formula, case, theory, remark, result
hydroxyl-terminated wurtzite ZnO(0001) with bridging OH at a surface density of 5.6 nm⁻², "Si atom (in C4H13N2Si; bonded to H and 2 N, and to O of the surface) of the adsorbed product of the step O-H* + SiH(NMe2)3 → O-SiH(NMe2)2* + HNMe2, coverage 0.92 per nm²", r2SCAN+rVV10, the slab has an unscreened polarization field; the product may have lower forms, bond length Si-H 1.50 Å; shortest bond length Si-N 1.73 Å; longest bond length Si-N 1.74 Å; bond length Si-O (to the surface) 1.60 Å; height above the adsorbate-free surface's top heavy atom 1.7 Å
"TiSi2(001) (Strukturbericht C54, clean surface)", "surface Si atom (bonded to H, Si and 4 Ti, and to Al of the adsorbate; 0.1 Å above the adsorbate-free surface's top heavy atom) beside reacted AlHMe2 (split into C2H6Al (on Si and Ti) and H (on Si and Ti)), coverage 0.64 per nm²", r2SCAN+rVV10, "the thin slab distorts; the surface is metastable, as it has a lower form; other products may be lower", bond length Si-H 1.67 Å; bond length Si-Si 2.52 Å; shortest bond length Si-Ti 2.56 Å; longest bond length Si-Ti 2.96 Å; bond length Si-Al (to the adsorbate) 2.47 Å